Simulation summary

1. a single Mg adatom at a close-packed step of Al(100): PBEsol (remark: the same calculation in r2SCAN+rVV10 missed its lab check on metal adatoms) step-foot adsorption energy, E_ads = E(slab+atom) − E(slab) − E(atom) -1.694 eV
2. amorphous InGaO_x (In/Ga = 1/1), O atom (bonded to 1 In and 2 Ga; 2.69 Å from the defect) at an O vacancy with one H 3.2 Å away (charge -1; as H on metal; the missing O was bonded to 3 In and 1 Ga; the metals nearest to the vacant site are Ga at 1.7 Å, In at 1.8 Å, In at 2.5 Å, Ga at 3.6 Å and Ga at 3.7 Å): LAK on r2SCAN geometries (remark: such values missed their lab check; a learned potential made the glass; metals trap two of the electrons, and in HSE06 such forms are almost never as stable as charge +1) ¹⁷O NMR quadrupolar coupling parameter C_Q 3.85 MHz
3. Cl on O's site in amorphous InGaZnO4 (cooled at 270 K/ps), mean over sites: r2SCAN (remark: a learned potential made the glass; not checked against measurements; a lower hop is often missed; one hop doesn't show how mobile it is; the sites that gave a value needn't be typical) minimum migration barrier for a single Cl hop in the +1 charge state 1.82 eV
4. zinc-blende GaP [F-43m], interstitial Al, charge +1: r2SCAN + T-matrix (remark: not checked against measurements; the defect's scattering is probably a little low; a charged defect's resonance can depend on the cell's size) lowest phonon resonance frequency (sharp or broad resonance) in the scattering phase shifts 1.9 THz
5. the reaction (CH3)2NNH2* → N(CH3)2* + NH2* on Rh(111) precovered with 1.9 (MeCp) per nm², 1.57 nm² cell: r2SCAN+rVV10//rev-vdW-DF2 (remark: the same calculation in rev-vdW-DF2 missed its lab check on clean surfaces' barriers; the slab's lower magnetic state isn't used; the clean surface's cell may differ in width) ΔEa,app (covered − clean), with gas-phase reference states 0.44 eV
6. interstitial H in amorphous In-Ga-Zn oxide (In:Ga:Zn = 3:1:2), 168-atom sample no. 3, Fermi level at the conduction band minimum, against ½H2: HSE06 (remark: a learned potential made the glass; the activation energy is too high, to judge by measurements; corrected for the glass's own relaxation) formation energy of the most stable site plus percolation barrier for migration, charge +1 0.07 eV
7. intermediate in the gas-phase ligand metathesis HfCl₄ + Ga(CH₃)₃ → Hf(CH₃)Cl₃ + Ga(CH₃)₂Cl, singlet spin state, has both the bonds the reaction breaks and those it forms, lies off the path: ωB97X-D3(BJ) distance between the Hf and Cl atoms whose bond is broken in the reaction 2.52 angstrom, MBO(Hf–Cl) for the bond broken during the reaction 0.65, distance between the Ga and C atoms whose bond is broken in the reaction 2.03 angstrom, MBO(Ga–C) for the bond broken during the reaction 0.82, Hf-C bond distance (bond that forms during the reaction) 2.67 angstrom, hafnium-carbon bond order from Mayer analysis for the bond that the reaction forms 0.31
8. amorphous form of Ga₂O₃, O atom (bonded to 3 Ga; 2.97 Å from the defect) at an O vacancy (charge +2; the missing O was bonded to 3 Ga; nearest metals Ga at 2.4 Å, Ga at 2.7 Å, Ga at 2.8 Å, Ga at 3.0 Å and Ga at 3.0 Å): LAK on r2SCAN geometries (remark: such values missed their lab check; a learned potential made the glass) ¹⁷O NMR quadrupolar coupling parameter C_Q 5.61 MHz
9. CoCl₂(101̄4) with a single extra CoCl₂ formula unit, reaction Co* + 2 Cl* + en(g) → CoCl2(en)(g) (en = ethylenediamine) at the added Co atom (originally bonded to 4 Cl), simulation cell with a 1.49 nm² cross-section parallel to the surface: RPBE//r2SCAN+rVV10 (remark: not checked against measurements; its electronic state is in doubt) total reaction energy per atom removed -1.14 eV
10. monoclinic (P21/c) HfO2 with Sc on 12.5% of the cation sites and compensating vacancies on 3.12% of the O sites, clamped to the polar phase's (001) plane at +2% biaxial strain, in its own lowest orientation, one quasi-random Hf28Sc4O62 cell: HSE06 on r2SCAN+rVV10 geometries (remark: not checked against measurements) calculated bandgap (counting any defect levels) 5.06 eV
11. Ta-decorated Σ9 (221)[11̄0] symmetric tilt grain boundary in fcc Ir, substitutional at Ir site, 1.13 solute atoms/nm²: r2SCAN + Landauer transport (remark: this method missed its lab check on pure metals' clean boundaries; may not be converged) segregation-induced change in GB specific resistance 0.062 fΩ m², AR 0.696 fΩ m², 1 − T̄ (T̄ = mean electron transmission probability) 57.7 %, Landauer conductance per unit area 0.8285 ×10¹⁵ S/m²
12. bare monoclinic ZrO₂(001) slab, etch step *Zr + *OH + HCl(g) → *Zr-Cl + H2O(g) (HCl turning OH into H2O; once the site has reacted with 1 HCl), computational cell spanning 1.07 nm² in the surface plane: transition-state theory on HSE06-D3(BJ)//r2SCAN+rVV10 (remark: not checked against measurements; a lower path may exist; the reference surface relaxed to a lower form; the surface is metastable, as it has a lower form; this method's largest rise lies between other states) log10 of the elementary-step rate constant in s⁻¹ from the adsorbed state at T = 25 °C 7.6, log10 of the elementary-step rate constant in s⁻¹ from the adsorbed state at T = 250 °C 9.4, log10 of the elementary-step rate constant in s⁻¹ from the adsorbed state at T = 600 °C 10.4
13. the reaction Ta((CH3)3CN)(N(CH3)2)2(NH)* + H* → Ta((CH3)3CN)(N(CH3)2)(NH)* + HN(CH3)2* on N-terminated ε-TaN(10-11): harmonic transition-state theory on optB88-vdW//rev-vdW-DF2 (remark: the same calculation in rev-vdW-DF2 missed its lab check on barriers) log10 k_fwd (s⁻¹ per site, unit coverages) at 200 °C -9.4, log10 k_fwd (s⁻¹ per site, unit coverages) at 300 °C -5.5, log10 k_fwd (s⁻¹ per site, unit coverages) at 400 °C -2.8, log10(k_rev/s⁻¹) at 300 °C, per site at unit coverages -9.2
14. gas-phase reaction Sc(Me-amd)3 → Sc(CH3NC(CH3)NCH2)(Me-amd) + HMe-amd, HMe-amd: N,N'-dimethylacetamidine, Me-amd: N,N'-dimethylacetamidinate: PBE0-D3(BJ) (remark: not checked against measurements) entropy change of the reaction at 298 K and 1 bar 164 J/(mol K)
15. VAl₃ (vanadium trialuminide) [I4/mmm], TiAl3 prototype, Pearson symbol tI8: r2SCAN a 3.742 angstrom, c-axis lattice parameter 8.234 angstrom
16. bare Ru(0001), ordered monolayer of the amine C10H6F17N (R-NH2 → RNH2*, R = 1H,1H,2H,2H-perfluorodecyl): r2SCAN+rVV10 on rev-vdW-DF2 geometries (remark: this kind of calculation missed its lab check) packing density with the lowest energy per molecule among 2.27, 2.65 and 3.17 2.27 molecules/nm²